L12 PdCu3 by HSE06 -> unit cell dimension a 3.713 Å; vs observed: a = 3.662 Å (α', ordered Cu3Au type)